tetragonal WMoS6 (space group P4mm, #99) was studied in GGA-PBE, where its near-Fermi-level density of states (DOS, window half-width ≈ 0.2 eV) equals 0.255 states/eV per atom.
hexagonal BiTaTe4 (space group P-6m2, #187) (-2.25% strain applied along the [11-20] axis) was studied in rev-vdW-DF2, where its near-Fermi-level density of states (DOS, window half-width ≈ 0.2 eV) equals 0.863 states/eV per atom, its E_strain equals 1.368 meV per atom and its σ (uniaxial, tension positive) equals -0.520 GPa.